Ba3B6O11(OH)2 in Pc, at 300 K by r2SCAN → median group velocity of heat-carrying phonons along the direction of lowest thermal conductivity 1.5 km s⁻¹, median lifetime of heat-carrying phonons along the direction of lowest thermal conductivity 6.2 ps